{"formula": "amorphous phase of Nb₂O₅", "case": "one H2O molecule, at one cell's bottleneck, in a ring of 5 Nb and 5 O atoms, centred 1.65 Å from the nearest atom of the undisturbed glass, closest contact H to O 2.17 Å", "xc": "transition-state theory on r²SCAN+rVV10", "remark": "not checked against measurements; a learned potential made the glass; bonds of the glass change; may hold only below about 10^-8 Pa; for the intact gas, which may also react with the glass; one of the path's saddles is unconfirmed, so the barrier may be too low; a lower path may be missing; uncertain by an order of magnitude or more; a real film may be far more permeable", "base-10 logarithm of the gas permeability of that cell in mol/(m·s·Pa) at 25 °C in the dilute limit": -23.9}
{"formula": "amorphous phase of Y₂Si₂O₇", "case": "one Ne atom, at one cell's bottleneck, in a ring of 2 Y, 2 Si and 4 O atoms, centred 1.51 Å from the nearest atom of the undisturbed glass, closest contact Ne to O 2.22 Å", "xc": "transition-state theory on r²SCAN+rVV10", "remark": "not checked against measurements; a learned potential made the glass; bonds of the glass change; uncertain by an order of magnitude or more; a real film may be far more permeable", "base-10 logarithm of the gas permeability of that cell in mol/(m·s·Pa) at 25 °C in the dilute limit": -46.9, "base-10 logarithm of the gas permeability of that cell in mol/(m·s·Pa) at 200 °C in the dilute limit": -34.7, "base-10 logarithm of the gas permeability of that cell in mol/(m·s·Pa) at 400 °C in the dilute limit": -28.5, "base-10 logarithm of the gas permeability of that cell in mol/(m·s·Pa) at 900 °C in the dilute limit": -22.2}